Calculated properties

At the HSE06 on r2SCAN geometries level, an O atom (bonded to 1 In, 2 Ga and 1 Zn; 3.12 Å from the defect) at an O vacancy holding one H (charge +1; as H on metal; the missing O was bonded to 1 In and 3 Ga; nearest metals Ga at 2.0 Å, Ga at 2.3 Å, Ga at 2.4 Å, In at 2.5 Å and Ga at 3.7 Å) in InGaZnO4 in the amorphous state (remark: such values missed their lab check; a learned potential made the glass) shows a nuclear quadrupole coupling constant C_Q of ¹⁷O of 2.55 MHz.